Compound  Case  Theory  Remark  Activation energy for reaction out of the adsorbed state from the Arrhenius equation at 250 °C [eV]  log10 of the surface reaction rate constant relative to the adsorbed state, k in s⁻¹, T = 250 °C
hydroxylated hexagonal La2O3(0001), with 10.0 OH per nm²  reaction O-H* + Hf(NMe2)4 → O-Hf(NMe2)3* + HNMe2 (Hf(NMe2)4 = tetrakis(dimethylamido)hafnium), 1.20 nm² cell, gas at 10 Pa  transition-state theory on optB88-vdW//r2SCAN+rVV10  r2SCAN+rVV10 missed its lab check on sticking probabilities; a lower path may exist; includes a rearrangement of the surface; other bonds change too; the slab has a lower form; the surface has many forms, and lower ones may exist  0.12  11.8